First-principles data

r²SCAN run on GaN (gallium nitride), Zn atom occupying a Ga lattice site neighboring a Sc atom occupying a Ga lattice site finished: lowest energy found relative to the nearest pair (charge -1, 4.5 Å apart) = 0.02 eV
HSE06 run on GaAs (gallium arsenide), Ga vacancy neighboring a N atom occupying an As lattice site (remark: shallow levels aren't counted) finished: highest stable charge = -1 e, lowest stable charge = -3 e
r2SCAN+rVV10 run on tetragonal Hf4Ba5S13 [I4/mmm], (102) slab, BaS termination above HfS2, from the bulk band edges finished: electron affinity = 4.0 eV
r2SCAN+rVV10 with HSE06 band edges run on tetragonal GaInAg2Te4 [I-4], In vacancy (remark: further charges may be stable) finished: unpaired electrons (charge 0) = 1, unpaired electrons (charge -1) = 0.00, unpaired electrons (charge -2) = 1, unpaired electrons (charge -3) = 0.00
PBE0 run on MgO (magnesium oxide), N atom occupying an O lattice site finished: metastable transition level above valence band (+3/+2) = 0.82 eV, metastable transition level above valence band (+2/+1) = 0.50 eV
HSE06 run on monoclinic Al2Ba3S6 [C2/c], (010) slab, Ba termination above 2 S, from the bulk band edges finished: electron affinity = 0.3 eV
r²SCAN run on Cu2InAlSeS3 [P1], (10-1) surface, ending in Cu over Se, from the bulk band edges finished: electron affinity = 4.0 eV
r2SCAN+U run on triclinic CoBaP2O7 [P-1], (010) slab, CoO2 termination above O, from the bulk band edges finished: electron affinity = 2.7 eV
r2SCAN with HSE06 band edges run on orthorhombic Mg2BO3F [Pnma], N atom occupying an O lattice site, site 4c at 0.24 0.25 0.0 finished: emission width at 300 K (electron capture at charge 0) = 0.91 eV
r2SCAN+rVV10 run on orthorhombic InBa3P3 [Pnma], (100) slab, P termination above Ba finished: outer atoms move out from slab middle (P) = -0.07 Å
r2SCAN+rVV10 run on SrSb2F10 [Cc] finished: nearest neighbours (Sb–F) = 1.87 Å, nearest neighbours (Sr–F) = 2.37 Å
r²SCAN run on theta-alumina, O vacancy neighboring a N atom occupying an O lattice site (remark: a lower state of N_O–v_O(+2) may be missing) finished: binding energy (positive if they attract) (N_O(0) + v_O(+2) → N_O–v_O(+2)) = 0.14 eV